Computed values

Ca₂W₂N₅ (C2/m, No. 12) by GGA-PBEsol -> mean distance from the Ca site to its 5 nearest neighbours 2.479 Å